We ran r2SCAN on Ir₂CoGe (#139) and found that its theoretical energy gap is 0.00 eV.
When SBr₂ (#4) is calculated with HSE06, the theoretical energy gap is 2.13 eV.
When Ca₃Ge (#62) is calculated with r2SCAN, the theoretical energy gap is 0.00 eV.
We ran r2SCAN on BaAu(CN)₃ (#129) and found that its theoretical energy gap is 0.79 eV.